copper(II) oxide (CuO) (#14) by r2SCAN+U+rVV10 → total magnetic moment per atom 0.00 μB per atom
NaCo₄As₁₂ (#204) by r²SCAN → total magnetic moment per atom 0.05 μB per atom
NiTa₃S₆ (#182) by r²SCAN → total magnetic moment per atom 0.00 μB per atom
SrMg₂As₂ (#164) by r2SCAN+rVV10 → total magnetic moment per atom 0.00 μB per atom
GeSi (#151) by r²SCAN → total magnetic moment per atom 0.00 μB per atom
Na₂Ni₂Mo₃O₁₂ (#33) by r2SCAN+U (remark: the magnetic order is undecided) → total magnetic moment per atom 0.00 μB per atom
Li₂NbNi₉Zn₄Sb₂ (#139) by r²SCAN → total magnetic moment per atom 0.00 μB per atom
Ni2SiP (Pbca) by r²SCAN → total magnetic moment per atom 0.00 μB per atom
NaSr₅Ca₂MnMo₇O₃₂ (#81) by r2SCAN+rVV10 → total magnetic moment per atom 0.00 μB per atom
Lu₅Bi₃S₁₂ (#5) by r2SCAN+rVV10 → total magnetic moment per atom 0.00 μB per atom
CsMgAlS₃ (#20) by r2SCAN+rVV10 → total magnetic moment per atom 0.00 μB per atom
CsMgP (P4/nmm) by r²SCAN → total magnetic moment per atom 0.00 μB per atom